Simulation summary

HISS gives W replacing Zn, plus added H, near the interface of an amorphous Al2O3 layer on amorphous InGaZn4O7 (d_int = 6.9 Å (in a-InGaZn4O7, from interface #1)) (remark: one site in one model; not checked against measurements) an E_reaction (passivation, H2 reservoir) at EF = E_midgap of amorphous InGaZn4O7, negative for exothermic of -0.99 eV.
r²SCAN predicts that a near-interface V_O–H defect in the o-Hf0.5Zr0.5O2(100)/a-Al2O3 stack (d_int = 0.7 Å (in a-Al2O3, from interface #1)) (remark: one site in one model; a lower structure may be missing; not checked against measurements) has a passivation reaction energy (negative if exothermic) exchanging atoms with H2 molecules, Fermi level at mid-gap of orthorhombic Hf0.5Zr0.5O2 of -0.10 eV.
r²SCAN predicts that a Ga dangling bond with three N back-bonds plus an added H atom near the interface between Si3N4 and GaN(1-100) (in the GaN, 0.6 Å away from interface 1) (remark: one site in one model; a lower structure may be missing; not checked against measurements) has a ΔE_rxn for passivation at EF = (EC + EV)/2 of GaN (molecular H2 reservoir, negative = exothermic) of 0.56 eV.
r²SCAN predicts that H-decorated B_Si near the (001) Si–Si4O5N2 interface (distance from interface 1 into the Si: 3.5 Å) (remark: one site in one model; not checked against measurements) has an energy of the passivation reaction with respect to free H2 molecules, for a Fermi level at the center of the Si bandgap (negative values exothermic) of 0.24 eV.
r²SCAN gives a regular As–As bond with an extra H near the interface of As-terminated GaAs(001) capped by Al2O3 (interface 1 (Al2O3 on the upper As-terminated GaAs(001) face), 1.0 Å into the GaAs) (remark: one site in one model; not checked against measurements) a ΔE_rxn for passivation at EF = (EC + EV)/2 of GaAs (molecular H2 reservoir, negative = exothermic) of 0.22 eV.
HSE06 predicts that B on Si's site with added H near the interface of nitrided SiO2 on 4H-SiC(11-20) (1.9 Å into the 4H-SiC from interface 1) (remark: one site in one model; not checked against measurements) has a passivation reaction energy referenced to H2 molecules, with the Fermi level at midgap of 4H-SiC (negative = exothermic) of -0.96 eV.